Compound & System & Method & Remark & ε(+4/0) − E$_{VBM}$, a-La$_2$O$_3$ [eV] \\
\hline
V_O–2H complex near the interface of a-La$_2$O$_3$ on a-SiO$_2$ & 6.0 Å into the a-SiO$_2$ from interface 1 & TASK & one site in one model; one charge is only metastable; the passivant doesn't stay bonded at the defect; includes a wider rearrangement of the stack; an unsure charge correction; the same calculation in HSE06 missed its lab check & -0.11 \\